SiMe3(NMe2) adsorbed on Ge(100)-(2×1), with one SH and one H on each dimer, and every SH on the same side of the row, adsorbed as the whole molecule, 0.78 per square nanometre | rev-vdW-DF2//r²SCAN+rVV10 (remark: not checked against measurements; at best metastable, as a reacted form is lower in r2SCAN+rVV10) | adsorption energy, negative when adsorption is favourable -0.53 eV